Simulation summary

titanium platinum sulfide (Ti2PtS6) in C2/m, No. 12, 6 GPa | HISS | calculated E_g (direct): 0.783 eV | reciprocal of the direction-averaged inverse hole effective mass: 0.444 m_e
cesium tantalum fluoride (CsTaF6) in R-3, No. 148, lattice parameters set to TlTaF6 values | HSE06 | calculated E_g (direct): 8.715 eV
Ba2CaMgCd2P2As2 in Cm, No. 8 | HSE06 | calculated E_g (direct): 1.442 eV
chalcopyrite ZnSnAs2 in I-42d, No. 122 | HSEsol | calculated E_g (direct): 0.593 eV [experiment: band gap = 0.7 eV]